With SevenNet-0 (machine-learned potential), we obtain for InGaSb2 [P3m1] (+2% (0001) biaxial strain) (remark: without LO-TO splitting) an ω_max(Γ) of 164 cm⁻¹.
Calculations on a sheet of WMoS4 with HSE06 yield an ionization potential of 6.21 eV.
With MACE-MPA-0 (machine-learned potential), we obtain for Ti4IrNi3Si4 [Pm] a Voigt–Reuss–Hill shear modulus of 85.30 GPa, a VRH Young's modulus of 218.7 GPa, a Poisson's ratio (Voigt–Reuss–Hill average) of 0.282, a v_L (polycrystal) of 6.416 km s⁻¹, a speed of sound (shear waves, polycrystal) of 3.535 km s⁻¹ and a θ_D^el of 491.1 K.
With PBE+U, we obtain for a 2D sheet of HfTiAs2Br2 (remark: doubtful) an E_vac − E_CBM of 3.66 eV.
Calculations on MgHg2ZnO4 [Pmmm] with PBE yield a density of 8.881 g/cm3, a mean nearest-neighbor separation of 2.324 angstrom, a lattice parameter a of 3.345 angstrom, a unit cell dimension b of 4.648 angstrom, a lattice parameter c of 6.672 angstrom and a mean bond length between the Hg site and its 6 nearest neighbours of 2.350 angstrom.
With HSEsol, we obtain for PbFCl-type BaFCl a calculated band gap of 6.70 eV.
With PBE+U, we obtain for AgCu3V2F12 [Cmmm] a cell volume per atom of 13.5 Å³/atom.
With GFN1-xTB (tight binding), we obtain for NbSSe [P-6m2] (+1.5% biaxial strain in the (0001) plane) a calculated band gap of 0.00 eV.
With PBE, we obtain for HfTi2O6 [C222] a longest Ti–X distance (X = first-shell neighbor) of 1.822 angstrom.
With PBE+D3, we obtain for SnCuO2 [P4mm] a density of states within about 0.2 eV of the Fermi energy of 0.370 states/eV per atom and a mean Fermi speed of 3.668 10⁵ m/s.
With r2SCAN, we obtain for In8P3As5 [Pm] (Pm site ordering, fraction of unlike pairs = 46%) an E_form of -0.38 eV per atom.
Calculations on potassium hexabromoselenate (K2SeBr6) [Fm-3m] (at 2 GPa) with PBEsol yield a calculated smallest valence-to-conduction band gap at the same k-point of 1.709 eV.
Calculations on Ta4AlC3 MAX phase with r2SCAN yield a density of states within about 0.4 eV of the Fermi energy of 0.305 states/eV per atom.
With SevenNet-0 (machine-learned potential), we obtain for Mo2Al2Cu [I4mm] (remark: doubtful: it relaxed to a cell whose proportions differ from the given one's by over 8%) an elastic tensor component C11 of 176.6 GPa, an elastic tensor component C12 of 184.8 GPa, an elastic tensor component C13 of 147.9 GPa, an elastic tensor component C33 of 233.3 GPa and an elastic tensor component C44 of 56.69 GPa.
Calculations on CrGeTe2 [Pnnm] (+0.8% biaxial strain in the (001) plane) with PBE yield a density of states within about 0.2 eV of the Fermi energy of 0.260 states/eV per atom, a spin polarisation in the vicinity of the Fermi level of 97.76 %, a maximum spin magnetic moment on a single atom of 3.449 μB, an E_strain of 0.595 meV per atom and an average in-plane normal stress (+ tensile, − compressive) of 0.595 GPa.
Calculations on MnBiS2Cl [C2/m] with PBEsol (remark: doubtful: the gap is so narrow that the bands may be inverted) yield an electron effective mass of 0.69 mₑ.
With PET-OMat-S (machine-learned potential), we obtain for TiAgGa2 [P4/mmm] (remark: without LO-TO splitting) an ω_max(Γ) of 242 cm⁻¹.
Calculations on Ga3As2Sb [I-4m2] with LDA (remark: doubtful: the gap is so narrow that the bands may be crossed or inverted) yield a calculated smallest valence-to-conduction band gap at the same k-point of 0.057 eV.
Calculations on Mg3NAs [Pnma] with PBEsol yield an E_form of -0.80 eV per atom.
Calculations on TiHfCN [R-3m] with PBEsol yield a density of states within about 0.2 eV of the Fermi energy of 0.314 states/eV per atom.
Calculations on SnIn [Imma] with PBE (remark: doubtful: the k-mesh, or the interpolation on it, may be too coarse) yield a density of states within about 0.4 eV of the Fermi energy of 0.485 states/eV per atom.
With MACE-MPA-0 (machine-learned potential), we obtain for GeScSbS4 [I-4m2] (remark: without LO-TO splitting) an ω_max(Γ) of 263 cm⁻¹.
With PBE, we obtain for GaAlP2 [Pmn21] a cell volume per atom of 20.9 Å³/atom.
Calculations on MgZn3O4 [Pm] (+1.5% (010) biaxial strain, out-of-plane dimension fixed) with PET-OMAD-S (machine-learned potential) yield an E_strain of 4.923 meV per atom and an average in-plane normal stress (+ tensile, − compressive) of 4.336 GPa.